Zr3N in R-3c was studied in DFT (r2SCAN), where its average volume per atom equals 18.2 Å³/atom. Within DFT (r2SCAN), NdCrO4Cl in C2/m is found to have an average volume per atom of 17.4 Å³/atom. the silver magnesium fluoride Ag2MgF4 in Cmmm was studied in DFT (r2SCAN), where its average volume per atom equals 15.8 Å³/atom. Within DFT (r2SCAN), the potassium thallium manganese oxide K4Tl3MnO8 in C2/m is found to have an average volume per atom of 15.0 Å³/atom. Within r2SCAN+rVV10, the yttrium silver scandium sulfide Y3Ag4ScS8 in R-3m is found to have an average volume per atom of 20.6 Å³/atom. Within DFT (r2SCAN), Cr6RuIr5 intermetallic in Immm is found to have an average volume per atom of 13.6 Å³/atom. Within DFT (r2SCAN), YPd5Ag2 intermetallic in I4/mmm is found to have an average volume per atom of 16.6 Å³/atom. Within DFT (r2SCAN), Sr5Al2Bi in I4/mcm is found to have an average volume per atom of 37.4 Å³/atom.